First-principles data

Al6Te3Se2S, isolated sheet / WC / heat of formation: -0.49 eV atom⁻¹
CdO (space group P4_2/mnm, No. 136) / DFT-PBEsol / heat of formation: -1.00 eV atom⁻¹; vs measured: CdO (monteponite, Fm-3m): formation enthalpy = -61.7 kcal/mol (298 K)
PdNiGe2 (space group P2_1/m, No. 11) / DFT-PBE (remark: doubtful: it includes the strain energy of another functional's geometry) / heat of formation: -0.28 eV atom⁻¹
PbCdTe2 (space group R-3m) / DFT-PBE (remark: doubtful: it includes the strain energy of another functional's geometry) / heat of formation: -0.32 eV atom⁻¹